Calculated properties

tetragonal Ta-Mo compound Ta2Mo [#139], neutral Ta-on-Mo antisite, 27-site supercell, μ_Ta at the Ta-rich limit / OFR2 (remark: doubtful: it includes the strain energy of another functional's geometry) / E_f: 0.16 eV
triclinic Se3S5 [#1] / PBEsol+D3(BJ) / mean atomic volume: 22.5 Å³ per atom
tetragonal BaRh2SnAs (barium rhodium tin arsenide) [#107] / BEEF-vdW / density of states within about 0.4 eV of the Fermi energy: 0.522 states/eV per atom
orthorhombic ordered Cd0.75Zn0.25Se0.25Te0.75 [#25], Sb at the Cd position (next to 1 Se and 3 Te), on 1 of 12 sublattice sites / hybrid DFT (HSE06) (remark: doubtful) / calculated widest band gap in the vicinity of the Fermi level: 0.607 eV
orthorhombic Zr3AlS (zirconium aluminum sulfide) [#63], Hf at the Zr position (15-fold site), on 1 of 18 sublattice sites / DFT (LDA) / density of states within about 0.4 eV of the Fermi energy: 0.702 states/eV per atom
W-Al compound W3Al8, (100) film, film thickness ca. 13 Å, Miller indices {320} referred to the underlying tetragonal lattice / hybrid DFT (HSE06) / work function φ: 4.12 eV
hexagonal Zr-Co-In compound Zr6CoIn2 [#189], Hf at the Zr position (13-fold site), on 1 of 18 sublattice sites / DFT (PBEsol) / density of states within about 0.4 eV of the Fermi energy: 1.104 states/eV per atom
rock-salt ScSe, Li at the Sc position, on 1 of 16 sublattice sites / r2SCAN+rVV10 / substitutional energy: -0.36 eV